Computed values

According to DFT-PBE, a (010)-oriented surface of orthorhombic tantalum pentoxide (Ta2O5) (space group Pmmn, orthorhombic) (film 13.0 angstroms in thickness) has a surface energy σ of 0.68 J m-2.